Computed values

amorphous InGaZnO4 of low density (4.75 g/cm³), metal atom (of those within 4 Å) whose 1s level changes most at interstitial H (charge +1) by LAK ΔSCF on r2SCAN geometries (remark: not checked against measurements; a learned potential made the glass; without the cell's charged background, about 0.2 eV higher per unit of positive charge; some sites aren't minima in HSE06; some sites include a lasting rearrangement of the glass) -> average Zn 2p binding energy shift for 11 sites occupied by Zn, with respect to the Zn average in the defect-free film 0.37 eV, lowest Zn 2p chemical shift from the mean zinc binding energy in the defect-free film (11 sites where the atom is zinc) -0.20 eV, Zn 2p chemical shift with respect to the average Zn 2p binding energy in the defect-free film, highest of 11 sites where that atom is zinc 0.90 eV, Zn 2p BE shift vs. the defect-free film's Zn mean (average of the 4 sites with 3 O as bonded neighbors) 0.62 eV, Zn 2p BE shift vs. the defect-free film's Zn mean (average of the 7 sites with 4 O as bonded neighbors) 0.22 eV